{"compound": "I6 Pb2 Sn1", "space_group": "R-3m", "method": "DFT (LDA)", "remark": "doubtful", "hole mass (harmonic mean over directions) [m_e]": 1.409}